Computed values

tetragonal Ga4AlAs5 (I-4, no. 82), (001) biaxial strain, ε = +0.5%
functional: DFT (LDA)
mean atomic volume: 22.3 Å³ per atom

tetragonal Ba2GaNbO6 (P4/mmm, no. 123)
functional: GW (G₀W₀@PBEsol)
calculated minimum vertical band gap: 2.743 eV

Cs2CdS2 (Ibam)
functional: DFT (PBEsol)
mean atomic volume: 33.8 Å³ per atom

Mn4AgC2As (P-6m2)
functional: HISS
calculated E_gap: 0.00 eV

orthorhombic CoPtNiSi3 (Pmm2, no. 25), uniaxial [100] strain of -3.6%, laterally clamped
functional: PET-OMat-S (machine-learned potential)
remark: doubtful: it relaxed to a cell whose proportions differ from the given one's by over 8%
strain energy per atom: 8.698 meV atom⁻¹
uniaxial stress (+ tensile, − compressive): -5.642 GPa

rhombohedral Sn5Si2C7 (R3m, no. 160)
functional: PET-OMAD-S (machine-learned potential)
remark: doubtful: it includes the strain energy of another functional's geometry
enthalpy of formation: 0.70 eV/atom

LaCu2Si (Cmcm)
functional: PET-OMAD-S (machine-learned potential)
enthalpy of formation: -0.42 eV/atom

monoclinic Li8Se3SO16 (P2, no. 3)
functional: DSH
calculated E_gap: 8.68 eV